Computed values

We ran DFT-PBEsol on CrB-type YbSi(001) surface (3.8 Å thick film) (remark: doubtful) and found that its density of states within about 0.2 eV of the Fermi level is 1.219 states/eV per atom.

When Ti₃ZrO₈ (Amm2, No. 38) is calculated with PET-MAD-S 1.6 (machine-learned potential), the volume is 11.1 Å³/atom.

We ran optB88-vdW on an ultrathin sheet of TiSSe (P6₃mc, No. 186) (2-layer slab) (remark: doubtful) and found that its work function is 5.60 eV.

When Sb₄As₂PNF₂ (Cm, No. 8) is calculated with DFT-PBE, the volume is 23.7 Å³/atom.